Within SevenNet-0 (machine-learned potential), a neutral As vacancy (site 4 of 5) in Al8PAs5Sb2 [Cm] (32-atom cell, from the pure elements) is found to have a defect formation enthalpy ΔH_f of 2.87 eV.
Within PBEsol, a neutral missing bismuth atom (5-fold site) in Bi3GePd4Sr2 [P-4m2] (30-atom supercell, referenced to the pure elements) is found to have a defect formation enthalpy ΔH_f of 1.78 eV.
Neutral germanium on the tin site (next to 3 Ge and 1 Sn) in ordered Sn0.25Si0.25Ge0.5 [Pm] (32-atom supercell, referenced to the pure elements) was studied in r2SCAN, where its defect formation enthalpy ΔH_f equals -0.12 eV.
Within PBEsol, neutral arsenic on the antimony site in As2In4PSb [I-4] (32-atom supercell, referenced to the pure elements) is found to have a defect formation enthalpy ΔH_f of -0.31 eV.